## MoOBr4 (P1)
rev-vdW-DF2 results
electron band mass: 0.65 m0

## rhombohedral HfSeH₂ (R3̄m, No. 166)
HSE06+D3 results
electron band mass: 0.46 m0

## Cu2ZnSiSSe3 (Cm)
DFT-LDA results
electron band mass: 0.10 m0

## monoclinic NbV₃O₁₀ (Pm, No. 6)
DFT-LDA results
remark: doubtful
electron band mass: 1.73 m0

## orthorhombic Ga₂S₃ (Cmc2₁, No. 36)
HISS results
remark: doubtful
electron band mass: 0.57 m0

## monoclinic SrCO₃ (P2₁/m, No. 11)
r²SCAN-L results
electron band mass: 1.39 m0

## orthorhombic Te₂SeO₇ (Pmn2₁, No. 31), ultrathin sheet, number of layers: 2
PBEsol+D3 results
electron band mass: 1.50 m0

## tetragonal MgLi₂SiSe₄ (I4̄2m, No. 121)
optB88-vdW results
electron band mass: 0.24 m0

## Sr3CoC3P3 (P63/m)
DFT (PBEsol) results
remark: doubtful: the gap is so narrow that the bands may be inverted
electron band mass: 0.49 m0

## BaCa2MgSi2O8 (P-3)
optPBE-vdW results
electron band mass: 0.42 m0

## trigonal YSiTe₃ (P3̄1m, No. 162), ultrathin sheet, number of layers: 3
optB88-vdW results
electron band mass: 0.34 m0

## rhombohedral Co₃RhTe₄Br₄ (R3m, No. 160)
rVV10 results
electron band mass: 0.78 m0